Simulation summary

Calculations on YCaSe2 (space group R-3m, rhombohedral) with MS0 yield a volume of 25.0 Å³/atom.